compound & symmetry & theory & remark & enthalpy of mixing ΔH_mix from the I41/a end members CaMoO₄ and SrMoO₄ [meV/atom] \\
\hline
tetragonal SrCaMo₂O₈ & I-4 & WC & doubtful: it includes the strain energy of another functional's geometry & 7.366 \\